HSE06 on r2SCAN geometries predicts that an O atom (bonded to 2 In and 1 Ga; 1.49 Å from the defect) at interstitial H (charge +1; as a hydroxyl; nearest metals Zn at 2.4 Å, Zn at 2.5 Å, In at 2.5 Å, Ga at 2.7 Å and In at 2.7 Å) in a-InGaZnO (In:Ga:Zn = 2:1:3) (remark: such values missed their lab check; a learned potential made the glass; includes a lasting rearrangement of the glass) has a NQCC C_Q for ¹⁷O of 2.53 MHz.
HSE06 gives Hf on Si's site near the interface of HfO2 on Si(001) (1.3 Å into the Si from interface 2, the lower (001) face of Si against HfO2, at a site bonded to 4 Si, Fermi level at the VBM of Si, against hcp Hf and Si) (remark: one site in one model; includes a wider rearrangement of the stack; its depth differs with its charge; a hybrid's energy for a metal is a doubtful reference; not checked against measurements) a formation energy (q = +1) of 1.96 eV.
r2SCAN+rVV10 gives a wurtzite-phase Al0.86Sc0.14N (0001) layer between two grounded N-terminated MoN (0001) contacts (8 cation layers, ordered alloy with the minority cation in zigzag chains, NiAs-structure MoN electrodes strained to the film's in-plane lattice, abrupt interfaces, single domain, layer 1 at the interface the polarization points away from) (remark: not checked against measurements; an electrode reconstructed) a layer-projected DOS at the Fermi energy, cation layer 1 of 0.0072 per eV per cation, a layer-projected DOS at the Fermi energy, cation layer 2 of 0.011 per eV per cation, a layer-projected DOS at the Fermi energy, cation layer 3 of 0.0014 per eV per cation, a layer-projected DOS at the Fermi energy, cation layer 4 of 0.00020 per eV per cation, a layer-projected DOS at the Fermi energy, cation layer 5 of 0.00016 per eV per cation and a layer-projected DOS at the Fermi energy, cation layer 6 of 0.00029 per eV per cation.
ωB97M-V/SMD//B3LYP-D4 predicts that water-induced Ge–O bond scission in aqueous Ge(OH)3-OGe(OH)3 (a molecular model of GeO2) (in water alone, 1 additional explicit solvent water, associative mechanism) (remark: this method missed its lab check) has a Gibbs free energy barrier at 25 °C (largest rise from the reactants or any preceding minimum) of 71.4 kJ mol⁻¹ and a log₁₀(k_TST/s⁻¹) per bond (pure H₂O, 25 °C) of 0.3.
rev-vdW-DF2 gives the band of the O-H stretch of weakly hydrogen-bonded OH bonded to Si (one mode per cell) at the reacting site before the step Ta-O-H* + HfCl4 → Ta-O-HfCl3* + HCl (earlier: TaCl5 binds at O-H and loses Cl as HCl, then H2O replaces the grafted group's Cl with OH, releasing HCl (four times)) on SiO2(101) (α-cristobalite, 4.9 single silanols/nm²) (supercell cross-section 1.6 nm²) (remark: such values missed their lab check in r2SCAN+rVV10) a harmonic vibrational frequency of 3531 cm⁻¹.
RPBE gives Mn2/Ag(111) (prior to any reaction with the substrate) (remark: the same calculation in r2SCAN+rVV10 missed its lab check; its magnetic state differs between methods) a relative energy of the upright or heaped isomer with respect to the flat-lying isomer of 0.91 eV.
HSE06 predicts that nitrogen substituting for oxygen near the interface of amorphous HfO2 on amorphous InGa3Zn2O8 (0.6 Å deep in the a-InGa3Zn2O8 layer measured from interface 1, bonded to 1 Ga, 1 Hf and 1 Zn) (remark: one site in one model; the glass itself may hold the carrier; includes a wider rearrangement of the stack; not converged with the cell's size; this method missed its lab check) has a trap energy E_T − E_V for the +2/+1 transition, with respect to the a-HfO2 valence band of 2.20 eV, an E_C − E_t (+2/+1, a-HfO2) of 3.36 eV, a trap energy E_T − E_V for the +1/-1 transition, with respect to the a-InGa3Zn2O8 valence band of 2.75 eV, an E_C − E_t (+1/-1, a-InGa3Zn2O8) of 0.11 eV, a trap energy E_T − E_V for the +1/-1 transition, with respect to the a-HfO2 valence band of 2.21 eV and an E_C − E_t (+1/-1, a-HfO2) of 3.34 eV.
r2SCAN+rVV10 predicts that a short-circuited Al(111)/wurtzite Al0.86Sc0.14N(0001)/Al(111) capacitor (single-domain ordered alloy film of 8 cation planes, less abundant cation in zigzag chains, atomically sharp contacts to fcc aluminum strained to the film, first plane at the interface P points away from) (remark: not checked against measurements; an electrode reconstructed) has an average atoms-in-molecules (AIM) charge per cation in cation layer 1 of 2.32 e, an average atoms-in-molecules (AIM) charge per cation in cation layer 2 of 2.32 e, an average atoms-in-molecules (AIM) charge per cation in cation layer 3 of 2.32 e, an average atoms-in-molecules (AIM) charge per cation in cation layer 4 of 2.32 e, an average atoms-in-molecules (AIM) charge per cation in cation layer 5 of 2.32 e and an average atoms-in-molecules (AIM) charge per cation in cation layer 6 of 2.32 e.
harmonic transition-state theory on rev-vdW-DF2 predicts that the reaction SiH2I2* → SiH2I* + I* on Si-terminated Mo3Si(110) precovered with 3.0 CO per nm² (cell cross-section 1.35 nm^2) (remark: this method missed its lab check on clean surfaces' barriers; an adsorbed state may be short-lived) has a lg(k_rev/s⁻¹) at 300 °C, site-normalised, unit coverages of 7.0.
rev-vdW-DF2 gives Zr in place of one Mo atom 1.2 Å below the Si-terminated hexagonal MoSi2(10-11) surface a height h of Zr above the top atoms of the bare surface of -0.86 Å, a Zr displacement from the ideal lattice site of 0.35 Å, a distance between Zr and the closest Si atom of 2.64 Å, a distance between Zr and the closest Mo atom of 3.26 Å, a Bader charge on Zr of 1.28 e and a maximum host-atom displacement of 0.26 Å.
r2SCAN+rVV10 gives a shorted capacitor of polar (Pca21) ZrO2 (001) between Ti-ended TiN(111) electrodes (8 cation planes thick, rock-salt TiN strained to fit the film, abrupt single-domain model, polarization counted from cubic fluorite, with 1/2 O removed for each outermost cation at its top interface, polarized away from the top interface) (remark: not checked against measurements) an out-of-plane polarization P_z of the film's central structure, evaluated at zero field with cubic fluorite as the reference of 50.2 μC cm⁻², a dielectric displacement at the film centre of 49.5 μC cm⁻², an out-of-plane strain ε_33 at the film's midplane (reference: bulk at the same in-plane lattice) of 0.1 % and a mean out-of-plane polar cation–anion off-centring in the bulk material of 0.29 Å.
TASK on r2SCAN+rVV10 geometries gives Os-substituted 2H-MoTe2 (P63/mmc, 4.17% of Mo replaced, N_Os = 5.4×10²⁰ cm⁻³) (bulk layered material, dopants in the neutral charge state, periodically repeated, pristine-host r2SCAN+rVV10 cell, C2v (mm2) point symmetry at the dopant site, without SOC) (remark: not checked against measurements) a calculated host E_g without dopants of 1.085 eV.
RPA@PBEsol//r2SCAN+rVV10 predicts that the reaction 1/2 Br2(g) → Br(surface) on clean InP(110) surface after uptake of 10.9 Br atoms/nm² (1.47 nm^2 surface supercell) (remark: r2SCAN+rVV10 missed its lab check on metals; a rebuilt layer, which a real surface needn't reach) has a mean energy of reaction for building up this coverage from zero of -1.26 eV.
LAK on r2SCAN geometries predicts that Zn2SnO4 (P4122) with Ce on 3.12% of the Zn sites (7.7×10²⁰ cm⁻³) (periodic array of neutral dopants, site beside 4 O, at the undoped r2SCAN lattice, no spin-orbit coupling) (remark: the same calculation in HSE06 missed its lab check; the relaxation didn't fully converge; the Fermi level is uncertain) has an E_F − E_VBM of 3.264 eV and an absorption-edge blueshift of 0.994 eV.
HSE06 predicts that Ge on Al's site next to Zn on Al's site in wurtzite AlN (P63mc) (in its lowest form at each charge) (remark: not checked against measurements) has a transition level ε(+/0) measured from the VBM of 0.43 eV, a pressure coefficient of the (+1/0) transition level relative to the valence band maximum of -2 meV/GPa and a pressure coefficient of the depth of the (+1/0) charge transition level below the conduction band edge of 46 meV/GPa.
harmonic transition-state theory on RPBE//rev-vdW-DF2 predicts that MoBr4* → MoBr3* + Br* on Mo(110) precovered with 10.7 O/nm² (cell cross-section 1.12 nm^2) (remark: a bond is so stretched that an adsorbate may be little more than its pieces; the layer rearranges into a higher form than its reference, and a lower one may exist; it may split as it lands; the layer has a lower arrangement that the search missed; may be too fast, as any rise to the separated fragments isn't counted) has a log₁₀ of the forward rate constant k_f (s⁻¹) at 200 °C of 12.2, a log₁₀ of the forward rate constant k_f (s⁻¹) at 300 °C of 12.3 and a log₁₀ of the forward rate constant k_f (s⁻¹) at 400 °C of 12.3.
HSE06-D3(BJ)//r2SCAN+rVV10 gives the reaction CH2* → CH* + H* (decomposition of an adsorbed fragment; the group's H moves to a surface Ge atom that is bonded to its site) bridging neighbouring atoms of two dimers in one row (Si and Si) on Si0.5Ge0.5(001)-(2×1) at the Si in-plane lattice parameter (ε = −2.0%), otherwise clean (periodic surface cell, 2.36 nm²) (remark: r2SCAN+rVV10 missed its lab check on barriers; a state with two lone dangling bonds may have a lower, spin-polarized form; may include a dimer's change of tilt; one random arrangement of the alloy; other bonds change too; the path was followed in a higher electronic state) a reverse activation energy of 1.42 eV.
rev-vdW-DF2 gives the reaction Ta(Cp)* → Ta* + (Cp)* on Si-terminated TaSi2(10-12) precovered with 15.7 Si per nm² (cell cross-section 1.53 nm^2) (remark: the layer has a lower arrangement that the search missed; the layer is metastable; DFT didn't follow the whole path) a r(Ta···C) of the scissile bond in the transition structure of 2.55 Å, an abs(ν_imag) at the TS, rigid slab of 148 cm⁻¹, a net adsorbate charge at the transition state from Bader analysis of 0.45 e and a zero-point vibrational energy correction to the forward reaction barrier of -0.10 eV.
DLPNO-CCSD(T)/CBS//B3LYP-D4 plus ωB97M-V/SMD solvation gives the aqueous oxidation of the Si-Si bond of Si(NH2)3-SiH3 (a cluster model of silicon-rich nitride) by HO2⁻ (multistep oxidation in 1 M etchant with 3 extra explicit solvent waters) (remark: this method missed its lab check) a Gibbs free energy barrier at 25 °C (largest rise from the reactants or any preceding minimum) of 40.3 kJ mol⁻¹ and a base-10 logarithm of the per-bond Eyring rate in s⁻¹ at 25 °C and an etchant concentration of 1 mol L⁻¹ of 5.7.
r2SCAN-D4/SMD//B3LYP-D4 predicts that the cleavage of the Si–N bond of the silicon nitride cluster model SiF3-N(SiH3)2 by HF in aqueous solution (6 added explicit waters, c(etchant) = 1 mol/L, along the associative path) (remark: this method missed its lab check) has a ΔG(INT4) vs. separated reactants (adduct, 25 °C) of -28.9 kJ mol⁻¹, a free energy of TS5 (Si-N bond breaking) at 25 °C with respect to the separated reactants of -16.8 kJ mol⁻¹ and a G(product complex) − G(separated reactants) at 25 °C of -32.7 kJ mol⁻¹.
r2SCAN predicts that a Ga atom (bonded to 4 O; 2.56 Å from the defect) at interstitial H (charge -1; as H on metal; nearest metals In at 1.7 Å, Ga at 2.6 Å, In at 2.7 Å, Ga at 2.8 Å and Zn at 2.8 Å) in amorphous In-Ga-Zn oxide (In:Ga:Zn = 1:4:1) (remark: such values missed their lab check; a learned potential made the glass; usually not the lowest form at this charge) has a NQCC C_Q for Ga-71 of -8.1 MHz and an electric field gradient asymmetry parameter of 0.16.
HISS gives a Ge dangling bond (backed by three Ge) near the interface of GeO2 on Ge(111) (0.9 Å into the Ge from interface 2, total charge 0, reaction: Ge• + H2 → Ge-H + H) (remark: one path at one site in one model; the released atom ends up bonded, not free; not checked against measurements) an initial-state energy relative to the isolated neutral dangling bond and gas-phase H2 of 0.11 eV, a transition-state energy relative to the isolated neutral dangling bond and gas-phase H2 of 1.50 eV and a formation energy of the final state from the neutral dangling bond and gas-phase H2 of 0.73 eV.
PBEsol at r2SCAN's lattice gives the Al_Y–F_O complex in cubic yttrium(III) oxide (charge -1, C1 symmetry, local vibrational mode: the highest of 2) (remark: its lab check passed, but had no case like this; the structure may be metastable in r2SCAN) a harmonic frequency of 626 cm⁻¹.
HISS predicts that a Si vacancy near the interface of HfO2/SiO2 on Si0.75Ge0.25(001) strained in-plane to Si (in Si0.75Ge0.25, 1.6 Å off interface 4, lower face (001) of Si0.75Ge0.25 against SiO2, bonded to 4 Si) (remark: one site in one model; shallow levels aren't counted; includes a wider rearrangement of the stack) has an energetically favoured charge state with E_F at the top of the Si0.75Ge0.25 valence band of 0.00 e and a stable charge state for the Fermi level at the Si0.75Ge0.25 conduction band minimum of -1 e.